Hf2CN in C2/m, at 1.5 GPa by DFT-r2SCAN → calculated band gap E_g 0.00 eV